{"formula": "scandium tantalum oxide ScTaO4", "sg": "Pnc2", "case": "Zr_Sc center, 1 of 4 replaced", "xc": "DFT-PBE", "remark": "doubtful: it includes the strain energy of another functional's geometry", "substitution energy [eV]": 1.53}
{"formula": "titanium tantalum silicide TiTaSi4", "sg": "Amm2", "case": "neutral V_Ti center, 30-atom simulation cell, with respect to the elemental phases", "xc": "DFT-r2SCAN", "remark": "doubtful: it includes the strain energy of another functional's geometry", "formation energy [eV]": 1.89}
{"formula": "cesium rubidium chloride CsRbCl2", "sg": "P4/mmm", "xc": "DFT-PBEsol", "volume [Å³ per atom]": 38.1}
{"formula": "CoNi2Si6", "sg": "P-3m1", "case": "(10-10) surface, 9.9 Å film", "xc": "revPBE", "work function [eV]": 4.54}